Simulation summary

r2SCAN meta-GGA gives YZn4 in #139 a L* (CIELAB colour) of 76, a redness (a*) of 12, a b* (CIELAB color) of 8 and a chroma C* of 15.

r2SCAN meta-GGA gives Pd3Ag in #139 a L* (CIELAB colour) of 84, a redness (a*) of 0.00, a b* (CIELAB color) of 5 and a chroma C* of 5.

r2SCAN meta-GGA gives Ca2AuAl7 in #99 a L* (CIELAB colour) of 83, a redness (a*) of 0.00, a b* (CIELAB color) of -1 and a chroma C* of 1.

r2SCAN meta-GGA predicts that BaSr3Pd in #221 has a L* (CIELAB colour) of 81, a redness (a*) of -10, a b* (CIELAB color) of 15 and a chroma C* of 17.

r2SCAN meta-GGA gives Ca3Zn4Ga2 in C2/m a L* (CIELAB colour) of 84, a redness (a*) of 1, a b* (CIELAB color) of 10 and a chroma C* of 10.

r2SCAN meta-GGA predicts that CaPdGa4 in #51 has a L* (CIELAB colour) of 86, a redness (a*) of -1, a b* (CIELAB color) of 0.00 and a chroma C* of 1.

r2SCAN meta-GGA gives Ni8Ga in #139 a L* (CIELAB colour) of 85, a redness (a*) of -1, a b* (CIELAB color) of 4 and a chroma C* of 4.

r2SCAN meta-GGA gives Mg2Rh2As in P4/mbm a L* (CIELAB colour) of 75, a redness (a*) of 5, a b* (CIELAB color) of 2 and a chroma C* of 5.

r2SCAN meta-GGA predicts that Ta2PtAl3 in R-3m has a L* (CIELAB colour) of 78, a redness (a*) of 2, a b* (CIELAB color) of 0.00 and a chroma C* of 2.

r2SCAN meta-GGA predicts that SrCaPd5As2 in P4/mmm has a L* (CIELAB colour) of 75, a redness (a*) of -1, a b* (CIELAB color) of 3 and a chroma C* of 3.

r2SCAN meta-GGA predicts that ScHfInAl in #99 has a L* (CIELAB colour) of 74, a redness (a*) of 1, a b* (CIELAB color) of -1 and a chroma C* of 2.

r2SCAN meta-GGA predicts that Sr3Pd7In2 in #166 has a L* (CIELAB colour) of 80, a redness (a*) of -1, a b* (CIELAB color) of 5 and a chroma C* of 5.

r2SCAN meta-GGA predicts that Ba2Zn3Ge5 in #72 has a L* (CIELAB colour) of 77, a redness (a*) of 2, a b* (CIELAB color) of -1 and a chroma C* of 2.

r2SCAN meta-GGA gives CaAgAu in #44 a L* (CIELAB colour) of 87, a redness (a*) of -5, a b* (CIELAB color) of 5 and a chroma C* of 7.

r2SCAN meta-GGA gives La3Ni7Si4 in C2/m a L* (CIELAB colour) of 78, a redness (a*) of 2, a b* (CIELAB color) of 6 and a chroma C* of 6.

r2SCAN meta-GGA predicts that La3Ir2Cu2Ge4 in #71 has a L* (CIELAB colour) of 73, a redness (a*) of 0.00, a b* (CIELAB color) of 4 and a chroma C* of 4.